## amorphous InGaZnO4 quenched at 3 K/ps, O atom (bonded to 2 In and 2 Zn; 2.76 Å from the defect) at an O vacancy holding one H (charge +1; as H on metal; the missing O was bonded to 2 In, 1 Ga and 1 Zn; nearest metals In at 2.1 Å, Zn at 2.2 Å, Ga at 2.2 Å, In at 2.8 Å and Ga at 3.3 Å)
r2SCAN results
remark: such values missed their lab check; a learned potential made the glass; includes a lasting rearrangement of the glass
C_Q (e²qQ/h) of ¹⁷O: 3.74 MHz
electric field gradient asymmetry parameter: 0.14